First-principles data

Within r2SCAN, Ti₂Ni₂₁B₆ (Fm-3m) is found to have an intraband plasma frequency of 3.06 eV, an rms band velocity at the Fermi level of 2.22 ×10⁵ m/s, a ρλ of 13.1 ×10⁻¹⁶ Ω m² and a transport spin polarisation of 1 %.
UAl₂Si (P4/mmm) was studied in r2SCAN, where its intraband plasma frequency equals 4.80 eV, its rms band velocity at the Fermi level equals 5.54 ×10⁵ m/s, its ρλ equals 13.2 ×10⁻¹⁶ Ω m², its lowest plasma frequency ω_p equals 4.35 eV, its maximum plasma frequency equals 5.01 eV and its ρ × λ (best axis) equals 12.6 ×10⁻¹⁶ Ω m².